Calculated properties

- monoclinic HfO2 in P21/c, neutral O vacancy (3-fold site), 24-atom cell: HSE06@PBE calculated widest gap near the Fermi level 3.616 eV, calculated gap between filled and empty levels 1.901 eV; vs expt.: undoped HfO2 (monoclinic, P21/c): band gap = 5.7 eV